Simulation summary

cubic La3Cu3As4 (I-43d, No. 220) by r²SCAN => centroid of the occupied As 4s PDOS (E_VBM = 0) -10.48 eV, per-atom electron population of the occupied As(4p) states 3.9, centroid of the occupied As 4p PDOS (E_VBM = 0) -2.44 eV
monoclinic AgBiSnTe3 (P21/m, No. 11) by r2SCAN+rVV10 => centroid of the occupied Sn 5s PDOS (E_VBM = 0) -6.10 eV, per-atom electron population of the occupied Sn(5p) states 1.9, per-atom electron population of the occupied Te(5s) states 1.8, centroid of the occupied Te 5s PDOS (E_VBM = 0) -10.86 eV, per-atom electron population of the occupied Te(5p) states 4.4, centroid of the occupied Te 5p PDOS (E_VBM = 0) -2.32 eV
trigonal MgZnPbAs2 (P3m1, No. 156) by r²SCAN => centroid of the occupied As 4s PDOS (E_VBM = 0) -11.16 eV, per-atom electron population of the occupied As(4p) states 4.5, centroid of the occupied As 4p PDOS (E_VBM = 0) -2.96 eV
RbNaInCl3 (P21/m) by r2SCAN+rVV10 => centroid of the occupied Cl 3p PDOS (E_VBM = 0) -2.33 eV
triclinic GaAtBr (P1, No. 1) by r2SCAN+rVV10 => centroid of the occupied Br 4p PDOS (E_VBM = 0) -2.54 eV
LuSeBr (Pmmn) by r2SCAN+rVV10 => centroid of the occupied Br 4p PDOS (E_VBM = 0) -2.45 eV
tetragonal ordered TlBr0.5Cl0.5 (P4/mmm, No. 123) by r2SCAN+rVV10 => centroid of the occupied Cl 3p PDOS (E_VBM = 0) -2.30 eV
tetragonal AgGa5Se8 (P-42m, No. 111) by r2SCAN+rVV10 => centroid of the occupied Se 4p PDOS (E_VBM = 0) -3.25 eV
monoclinic Cs2Li2PaTe4 (C2/m, No. 12) by r2SCAN+rVV10 => centroid of the occupied Te 5s PDOS (E_VBM = 0) -10.70 eV, per-atom electron population of the occupied Te(5p) states 4.8, centroid of the occupied Te 5p PDOS (E_VBM = 0) -2.16 eV
KLiY2Te4 (Cmcm) by r2SCAN+rVV10 => centroid of the occupied Te 5p PDOS (E_VBM = 0) -1.78 eV
BaPb2Se3 (Immm) by r2SCAN+rVV10 => centroid of the occupied Se 4p PDOS (E_VBM = 0) -1.68 eV
monoclinic RhSbS4 (C2/m, No. 12) by r2SCAN+rVV10 => centroid of the occupied S 3p PDOS (E_VBM = 0) -2.88 eV
orthorhombic SrTbAuTe3 (Cmcm, No. 63) by r2SCAN+rVV10 => centroid of the occupied Te 5p PDOS (E_VBM = 0) -2.78 eV
monoclinic NaMgSbTe3 (P21/m, No. 11) by r2SCAN+rVV10 => centroid of the occupied Te 5p PDOS (E_VBM = 0) -1.99 eV
triclinic GaH4Br (P1, No. 1) by r2SCAN+rVV10 => centroid of the occupied Br 4p PDOS (E_VBM = 0) -2.05 eV
monoclinic NaCe2Ag3S6 (C2/m, No. 12) by r²SCAN => centroid of the occupied S 3p PDOS (E_VBM = 0) -2.38 eV
monoclinic KSbCl4 (C2/c, No. 15) by r2SCAN+rVV10 => centroid of the occupied Cl 3p PDOS (E_VBM = 0) -2.00 eV
orthorhombic RbLiThTe3 (Cmcm, No. 63) by r2SCAN+rVV10 => centroid of the occupied Te 5s PDOS (E_VBM = 0) -9.63 eV, per-atom electron population of the occupied Te(5p) states 4.7, centroid of the occupied Te 5p PDOS (E_VBM = 0) -1.23 eV
RbTlSe5 (Cm) by r2SCAN+rVV10 => centroid of the occupied Se 4p PDOS (E_VBM = 0) -2.94 eV
monoclinic RbLiPbS2 (C2/m, No. 12) by r2SCAN+rVV10 => centroid of the occupied S 3p PDOS (E_VBM = 0) -1.53 eV
monoclinic BaLaGaSe4 (P21/m, No. 11) by r2SCAN+rVV10 => centroid of the occupied Ga 4s PDOS (E_VBM = 0) -7.69 eV, per-atom electron population of the occupied Ga(4p) states 1.9, per-atom electron population of the occupied Se(4p) states 4.8, centroid of the occupied Se 4p PDOS (E_VBM = 0) -2.17 eV
orthorhombic CaNiUS3 (Cmcm, No. 63) by r²SCAN => centroid of the occupied S 3p PDOS (E_VBM = 0) -4.37 eV
trigonal antimony telluride (P-3m1, No. 164) by r2SCAN+rVV10 => centroid of the occupied Te 5p PDOS (E_VBM = 0) -2.85 eV
KHgScBr6 (P-31c) by r2SCAN+rVV10 => centroid of the occupied Br 4p PDOS (E_VBM = 0) -1.43 eV